Formula & Space group & Functional & Average volume per atom [Å³ per atom] \\
\hline
Rh$_{6}$MnCu$_{5}$O$_{13}$ & P-6m2 & r2SCAN+U & 11.6 \\
Ni$_{3}$Nb$_{2}$P$_{4}$ & P-3m1 & r2SCAN+rVV10 & 13.8 \\